elementary step HI* → H* + I* on the Si-terminated Mo3Si(110) surface bearing 6.7 pre-adsorbed I per nm², 1.35 nm² cell by harmonic transition-state theory on optB88-vdW//rev-vdW-DF2 (remark: the same calculation in rev-vdW-DF2 missed its lab check on clean surfaces' barriers) => log10 of the forward rate constant in s⁻¹ (200 °C) 8.1, log10 of the forward rate constant in s⁻¹ (300 °C) 8.9, log10 of the forward rate constant in s⁻¹ (400 °C) 9.5, log10 of the backward rate constant in s⁻¹ (300 °C, per site at unit coverages) 9.2
clean Mo(110) surface, band of the rock of CH3 bonded to In and Mo (the higher in wavenumber of 2 such; one mode per cell) at the reacting site after the step InMe3 → InMe2* + Me*, 1.1 nm² cell by r2SCAN+rVV10 (remark: not checked against measurements; the product may have lower forms) => infrared intensity (per cell, field normal to the surface) 0.0 km/mol
β-Ga2O3, In_Ga-O_i associate, charge -1, spin 1/2, on the Ga site with 6 O at a mean 2.00 Å, about C1 symmetry, nucleus: O with 2 Ga at 2.02 to 2.10 Å, 2 O at 2.15 to 2.16 Å and 1 In at 2.29 Å, part of the defect and with the most spin by HSE06 hybrid DFT (remark: this charge is never the stable one) => isotropic ¹⁷O hyperfine coupling a -38.2 MHz, axial ¹⁷O hyperfine coupling b (A∥ = a + 2b) -112 MHz, quadrupole coupling eQVzz/h of ¹⁷O -9.90 MHz, field-gradient asymmetry η 0.54, net spin on the atom (in its Voronoi cell) 0.670 electrons, net s spin on the atom (in its PAW sphere) 0.010 electrons
reaction AlH3(N(CH3)3)* → AlH3* + N(CH3)3* on Ru(0001) precovered with 1.3 hfac per nm², 1.59 nm² cell, hfac: hexafluoroacetylacetonate by optB88-vdW//rev-vdW-DF2 (remark: the same calculation in rev-vdW-DF2 missed its lab check on clean surfaces' barriers) => energy of the transition state relative to the gas-phase reactant -2.66 eV
single niobium adatom on bare WC(0001) ending in W by RPBE (remark: the same calculation in r2SCAN+rVV10 missed its lab check on metal adatoms) => adsorption energy from the free atom (negative if bound) -5.345 eV
borophosphosilicate glass with three B and two P to 14 Si (modelled as Si28B6P4O75), reaction P=O + HCl → P(Cl)-OH of one molecule with one P=O bond, at one 1.46 Å bond picked as typical, with the attacked P bonded to 4 O, and the double bond's O to 1 P, in the product by r2SCAN+rVV10 (remark: the glass is a bond-switching model; the molecule splits at another bond first) => Bader charge of the attacked P 3.55 e, Bader charge of the double bond's O -1.38 e, Bader charge of the molecule's Cl -0.57 e, Bader charge of the transferred H 0.64 e
interstitial Ga near the interface of amorphous Al2O3 on amorphous InGa3Zn2O8, 1.8 Å into the amorphous InGa3Zn2O8 from interface 1, bonded to 4 O at charge +3, bonded to 3 O + 1 Zn at charge +1 by r2SCAN meta-GGA (remark: one site in one model; includes a wider rearrangement of the stack; not converged with the cell's size; an unsure charge correction; its depth differs with its charge; the same calculation in HSE06 missed its lab check) => effective correlation energy U (charge +2) -0.98 eV
monoclinic HfO2 in P21/c, #14, C_O-Sn_Hf associate, charge -1, spin 1/2, on the O site with 4 Hf at a mean 2.20 Å, about C1 symmetry, nucleus: O with 4 Hf at 2.14 to 2.23 Å, 2.73 Å from the atom with the most spin by r2SCAN on HSE06 geometries (remark: this charge is never the stable one) => quadrupole coupling eQVzz/h of ¹⁷O -0.76 MHz, net spin on the atom (in its Voronoi cell) 0.025 electrons
m-phase HfO2(010) film between TiN(001) contacts, Mg on Hf's site (3.2 Å into the monoclinic HfO2(010) from the electrode's outer plane; nearest its centre are Mg at 0.0 Å, O at 1.9 Å and O at 2.0 Å) in a stack by PBEsol on r2SCAN geometries (remark: atoms' shifts narrowly missed their lab check; one small model of the interface; the stack has a lower, rebuilt form) => initial-state O 1s binding-energy shift caused by the defect (one atom 1.9 Å from the defect's centre) -0.68 eV, initial-state O 1s binding-energy shift caused by the defect (one atom 2.0 Å from the defect's centre, the lower in value of 2 sorts there) -0.42 eV, initial-state O 1s binding-energy shift caused by the defect (one atom 2.0 Å from the defect's centre, the higher in value of 2 sorts there) -0.21 eV, initial-state O 1s binding-energy shift caused by the defect (one atom 2.1 Å from the defect's centre) -0.43 eV, initial-state O 1s binding-energy shift caused by the defect (one atom 2.4 Å from the defect's centre) -0.14 eV, initial-state O 1s binding-energy shift caused by the defect (one atom 2.6 Å from the defect's centre) -0.52 eV
silicon (amorphous, hydrogenated, 10 at.% H, cell formula H12Si108), reaction Si-Si + HBr → Si-Br + H-Si of one molecule with one Si-Si bond, at one 2.29 Å bond picked as typical, with the attacked Si bonded to 1 H and 3 Si, and the leaving Si to 4 Si at angles of 103°, 113° and 123° to the bond by r2SCAN+rVV10 (remark: a learned potential made the glass; some cells of the glass have a lower form) => zero-point correction to the energy of the molecule beside the bond before it reacts (relative to the free gas and the empty glass) 0.02 eV
orthorhombic Hf0.5Zr0.5O2 slab between the (111) surfaces of two TiN electrodes, with a further 5.6 O atoms per square nanometre, Ti atom (bonded to 3 N at 2.00 to 2.18 Å, 3 O at 2.17 to 2.66 Å and 1 F at 2.41 Å; bonded to the added F; in the electrode's outer plane that the polarization points towards) at interstitial F (1.6 Å into the electrode from the electrode's outer plane that the polarization points towards) in a stack by r2SCAN ΔSCF (remark: atoms' shifts narrowly missed their lab check; one small model of the interface; the oxide has a head-to-head domain wall; includes a wider rearrangement of the stack; atoms move off their sites; the defect has rebonded away from its first site) => core-level Ti 2p3/2 binding energy (from the Fermi level, calibrated to one measured line) 455.04 eV, core-level Ti 2p binding-energy shift (relative to the mean line inside the electrode without the defect) -0.12 eV
Sb-site-doped InSb (F-43m) with 9.0×10²⁰ Se atoms per cm³ (6.25% of that sublattice), periodic array of neutral dopants, at the undoped r2SCAN+rVV10 lattice, no spin-orbit coupling by LAK on r2SCAN geometries (remark: the same calculation in HSE06 missed its lab check; the sampled k-points may miss some valleys) => optical effective mass of the electrons 0.224 m_e, unscreened plasma energy 2.35 eV